Simulation summary

Q: What does DFT-PBEsol give for Ta$_2$O$_5$ in Pbam, orthorhombic (-2% uniaxial strain along [100]) (remark: doubtful)?
A: The orientationally averaged effective hole mass (harmonic average) is 4.509 m_e.

Task: estimate the rev-vdW-DF2 result for H2Ca2O3 in P-3m1 (remark: doubtful).
Answer: orientationally averaged effective hole mass (harmonic average) 1.406 m_e

Q: What does DFT-r2SCAN give for Zn$_2$SnSiP$_4$ in I$\bar{4}$, tetragonal?
A: The orientationally averaged effective hole mass (harmonic average) is 0.256 m_e, the Voigt–Reuss–Hill shear modulus is 50.11 GPa, the VRH Young's modulus is 125.0 GPa, the elastic constant C$_{11}$ is 128.3 GPa and the elastic constant C$_{12}$ is 57.37 GPa.

Q: What does MGGAC give for C3H9ClSi in P21/m (remark: doubtful)?
A: The orientationally averaged effective hole mass (harmonic average) is 2.238 m_e.